DFT results

## a Si dangling bond (backed by three C) near the interface of nitrided SiO2 on the polar faces of 4H-SiC, 0.7 Å into the 4H-SiC from interface 1, the Si face, (0001), of 4H-SiC against nitrided SiO2, total charge 0, reaction: Si-H + NH3 → Si-NH2 + H2
r2SCAN + transition-state theory with a kT/h prefactor results
remark: one path at one site in one model; an end point may not be fully relaxed; not checked against measurements
common logarithm of the forward rate coefficient in s⁻¹, with zero-point correction, at 125 °C: 8.0
common logarithm of the forward rate coefficient in s⁻¹, with zero-point correction, at 400 °C: 10.2

## a Ge dangling bond (backed by two Ge and one O) near the interface of GeO2 on Ge(001), 0.9 Å into the Ge from interface 1, total charge 0, reaction: Ge-F + H2O → Ge-OH + HF
r2SCAN + transition-state theory with a kT/h prefactor results
remark: one path at one site in one model; not checked against measurements
common logarithm of the forward rate coefficient in s⁻¹, with zero-point correction, at 125 °C: 3.8
common logarithm of the forward rate coefficient in s⁻¹, with zero-point correction, at 400 °C: 7.8
log10(k$_{reverse}$ [s⁻¹]) at 125 °C, incl. ZPE: 4.4
log10(k$_{reverse}$ [s⁻¹]) at 400 °C, incl. ZPE: 8.1

## •Ge≡Si3 dangling-bond center close to the SiO$_{2}$/relaxed Si$_{0.75}$Ge$_{0.25}$(001) interface, 0.5 Å into the Si0.75Ge0.25 from interface 2, total charge 0, reaction: Ge-H → bare Ge + H in a nearby bond
r2SCAN + transition-state theory with a kT/h prefactor results
remark: one path at one site in one model; more than one step, with one saddle converged; the same calculation in HSE06 missed its lab check
common logarithm of the forward rate coefficient in s⁻¹, with zero-point correction, at 125 °C: -14.6
common logarithm of the forward rate coefficient in s⁻¹, with zero-point correction, at 400 °C: -3.2

## V_N near the SiO$_{2}$/GaN(1-100) interface, 6.2 Å into the GaN from interface 1, total charge +2, reaction: H in the N vacancy → the vacancy + H on a nearby anion
r2SCAN + transition-state theory with a kT/h prefactor results
remark: one path at one site in one model; a higher saddle may be missing; not checked against measurements
common logarithm of the forward rate coefficient in s⁻¹, with zero-point correction, at 125 °C: -14.8
common logarithm of the forward rate coefficient in s⁻¹, with zero-point correction, at 400 °C: -3.2
log10(k$_{reverse}$ [s⁻¹]) at 125 °C, incl. ZPE: 2.2
log10(k$_{reverse}$ [s⁻¹]) at 400 °C, incl. ZPE: 6.8